| formula | symmetry | system | theory | remark | E_seg per Ir atom (bulk → relaxed cleavage surface, negative values weaken cohesion) [eV] | relative shift of the relaxed separation work from the pure-crystal value [%] |
|---|---|---|---|---|---|---|
| ruthenium metal (Ru) | P6₃/mmc, no. 194 | cleavage fracture on a (0001) plane decorated with Ir_Ru substitutional defects, Ir coverage 3.95 atoms nm⁻² or 1 per 4 primitive 1×1 cells, no net cell charge, cleavage through a 2.13 Å interlayer gap | r2SCAN+rVV10 on r2SCAN geometries | the same calculation in r2SCAN missed its lab check | -0.16 | -1.6 |